DFT results

compound  symmetry  case  method  remark  result
TaTi6Nb5Al12  #107  -  PET-OMAD-S (machine-learned potential)  -  modulus of rigidity (Hill average) 56.28 GPa; modulus of elasticity (Hill average) 146.5 GPa; ω_max(Γ) of the simulation cell 325.6 1/cm; mixing energy relative to TiNbAl2 and TaTiAl2 in the P4/mmm structure 0.005 meV atom⁻¹; Poisson's ratio (Hill) 0.302
MgAgF4  P21/c  neutral Mg vacancy, 24-atom cell  DFT-PBEsol  doubtful: the average over energy may be far from the value at the Fermi level itself, and can even change the other way  DOS near E_F (about ±0.4 eV) 0.358 states/eV per atom
HfSnS2Te2  P3m1  As substituting for Te (site 4 of 4), 1 in 12  DFT (LDA)  doubtful: it includes the strain energy of another functional's geometry  substitution energy E_sub 0.66 eV
Mn2FeB2  #127  S(B), doped with 25% sulfur  MGGAC  -  DOS near E_F (about ±0.4 eV) 0.396 states/eV per atom; electron spin polarization in an energy window around E_F -1.59 %; total spin moment m_s of the cell 16.28 μ_B; maximum site-projected spin moment 3.258 μ_B
CsMnBr3 (cesium manganese bromide)  #194  (10-10) facet, t_film = 6.5 Å  DFT-PBEsol  not the ground state  net magnetization 1.00 μB/atom
YbMgSn(10-10) slab  #189  t_film = 19.5 Å  TASK  -  workfunction 2.90 eV
V2Sn(100) slab  #139  t_film = 6.5 Å  DFT (LDA)  doubtful  DOS near E_F (about ±0.2 eV) 1.180 states/eV per atom
ordered Zr0.25Ti0.75Se2  -  Al(Ti) in a sheet, sublattice concentration 1/9  DFT (LDA)  -  workfunction 5.85 eV
Mg2NF(001) slab  #141  t_film = 10.0 Å  HSE12s  -  ionization potential 4.71 eV
YRuSn3  #107  -  DFT-HSE06  doubtful: it includes the strain energy of another functional's geometry  E_form -0.39 eV/atom
BaAgSF(100) slab  #129  t_film = 4.2 Å  DFT-HSE06  -  computed bandgap energy 2.27 eV
TiVWMn  F-43m  (110) surface, 10.6 Å film  DFT-r2SCAN  -  workfunction 4.62 eV